Simulation summary

DFT-r2SCAN run on hexagonal BaAl3 (P6_3/mmc) finished: width of the photon-energy interval showing hyperbolic behaviour = 0.10 eV, CIELAB chroma = 1, L* = 79, a* = 1, CIELAB yellow-blue coordinate b* = 0.0, minimum ħω_p over polarizations = 2.24 eV
DFT-r2SCAN run on tetragonal Li16Cu32GaGe3Si12 (I4mm) finished: width of the photon-energy interval showing hyperbolic behaviour = 0.00 eV, CIELAB chroma = 24, L* = 65, a* = 21, CIELAB yellow-blue coordinate b* = -11, minimum ħω_p over polarizations = 4.67 eV
r2SCAN+rVV10 run on HgTe (F-43m) finished: width of the photon-energy interval showing hyperbolic behaviour = 0.00 eV, CIELAB chroma = 7, L* = 68, a* = 1, CIELAB yellow-blue coordinate b* = 7, solar absorptance of a flat surface = 64 %
DFT-r2SCAN run on NiCuGa4 (P4/mmm) finished: width of the photon-energy interval showing hyperbolic behaviour = 0.00 eV, CIELAB chroma = 16, L* = 77, a* = 9, CIELAB yellow-blue coordinate b* = -13, minimum ħω_p over polarizations = 7.91 eV